Simulation summary

According to r2SCAN+U+rVV10, TiOSCl6 [P-1] has an occupation n_3p per Cl atom of 5.3 and a VBM-referenced center of mass of the occupied Cl 3p partial DOS of -1.73 eV.

According to r2SCAN+rVV10, C15H15NO5 [P-1] has an occupation n_2p per N atom of 3.6 and a VBM-referenced center of mass of the occupied N 2p partial DOS of -6.78 eV.

At the r2SCAN level, RhNiCaAs2 [P4/nmm] shows an occupation n_3d per Ni atom of 8.9, an occupied Ni 3d band center relative to the Fermi level of -2.30 eV, an occupation n_4d per Rh atom of 8.3, an occupied Rh 4d band center relative to the Fermi level of -2.99 eV, an occupation n_4s per As atom of 1.7 and an occupied As 4s band center relative to the Fermi level of -11.88 eV.

At the r2SCAN level, IrCo8S8 [Fm-3m] shows an occupation n_3d per Co atom of 7.9, an occupied Co 3d band center relative to the Fermi level of -2.13 eV, an occupation n_5d per Ir atom of 7.7, an occupied Ir 5d band center relative to the Fermi level of -3.71 eV, an occupation n_3p per S atom of 4.4 and an occupied S 3p band center relative to the Fermi level of -5.76 eV.

According to r2SCAN+rVV10, C4H10BN3 [P21/c] has an occupation n_2p per C atom of 2.8, a VBM-referenced center of mass of the occupied C 2p partial DOS of -4.81 eV, an occupation n_1s per H atom of 0.8, a VBM-referenced center of mass of the occupied H 1s partial DOS of -3.83 eV, an occupation n_2p per B atom of 2.7 and a VBM-referenced center of mass of the occupied B 2p partial DOS of -1.36 eV.

At the r2SCAN level, LaNiRhSnSb [P4/nmm] shows an occupation n_5s per Sb atom of 1.6, an occupied Sb 5s band center relative to the Fermi level of -10.00 eV, an occupation n_5p per Sb atom of 3.4 and an occupied Sb 5p band center relative to the Fermi level of -3.91 eV.

At the r2SCAN level, Zn2Rh3Y [P6/mmm] shows an occupation n_4d per Y atom of 2.0, an occupied Y 4d band center relative to the Fermi level of -2.52 eV, an occupation n_4d per Rh atom of 8.5, an occupied Rh 4d band center relative to the Fermi level of -2.19 eV, an occupation n_3d per Zn atom of 9.9 and an occupied Zn 3d band center relative to the Fermi level of -7.16 eV.

At the r2SCAN+U level, PuTlKCl6 [Cc] shows an occupation n_5f per Pu atom of 4.8, a VBM-referenced center of mass of the occupied Pu 5f partial DOS of -1.53 eV, an occupation n_3p per Cl atom of 5.4 and a VBM-referenced center of mass of the occupied Cl 3p partial DOS of -1.46 eV.